Computed values

osmium(0001)–monolayer palladium diselenide interface
functional: r2SCAN+rVV10
remark: the sheet didn't stay whole
unrelaxed work of separation: 3.49 J/m²
spacing: 2.17 Å
work function of the contact: 5.42 eV
change of vacuum level on adding the sheet: -0.172 eV

aluminum(110) [Fm-3m]/dizirconium silicide (211) [I4/mcm] stack
functional: r2SCAN+rVV10
work of separation: 2.85 J/m²
shortest distance across: 2.47 Å
contact potential: 0.137 eV

silver(110) [Fm-3m]/Ba3As14(010) [P21/c] stack
functional: r2SCAN+rVV10
shortest distance across: 2.60 Å
interface dipole: -0.234 eV

YRh2Si [P63/mmc]
functional: r2SCAN
net magnetic moment: 0.00 μB/atom